DFT results

We ran HSEsol on the (11-20) surface of Al2AsSb (P3m1) (8.4 Å film) and found that its calculated E_g is 1.93 eV.
We ran GGA-PBEsol on Ru at the Fe position (Ru_Fe) (next to 8 Fe and 4 Pt) in tetragonal Fe6PtPd (P4/mmm, no. 123) (doped with 8.33% ruthenium) and found that its mean density of states in a window of roughly ±0.4 eV centred on E_F is 1.187 states/eV per atom, its spin polarization near E_F is -26.18 %, its total magnetic moment per cell is 29.12 μB and its maximum atom-resolved spin moment is 2.682 μB.